First-principles data

bare β-Mo2N(001), ordered monolayer of the carboxylic acid C19H38O2 (R-COOH → RCOO* + ½ H2, R = octadecyl) by BEEF-vdW on rev-vdW-DF2 geometries (remark: this kind of calculation missed its lab check; r2SCAN+rVV10's magnetism here may be an artefact) → packing density with the lower energy per molecule (3.69 vs. 5.54) 3.69 molecules/nm²